At the r2SCAN level, Cu substituting for Ag (5-fold site) in Ba2Ag3GaAl4 (space group P-4m2) (6.67% Cu) shows a near-Fermi-level density of states (DOS, window half-width ≈ 0.4 eV) of 0.525 states/eV per atom.